According to r2SCAN, an O atom (of a hydroxyl; neighbours Ga at 1.92 Å (which has 4 O), In at 2.15 Å (5 O); H at 0.973 Å; 0.97 Å from the defect) at interstitial H (charge +1; as a hydroxyl; nearest metals Ga at 2.6 Å, In at 2.8 Å, Ga at 2.9 Å, Zn at 3.0 Å and Zn at 3.4 Å) in amorphous InGaZnO4 of low density (4.75 g/cm³) (remark: such values missed their lab check; a learned potential made the glass) has a quadrupole coupling C_Q of ¹⁷O of -6.50 MHz and a field-gradient asymmetry η of 0.60.